Computed values

When MnAl3Sb3Se in R3m (start: HSE06) is calculated with DFT (HSE06), the HSE06 starting-point band gap for G0W0 is 1.66 eV.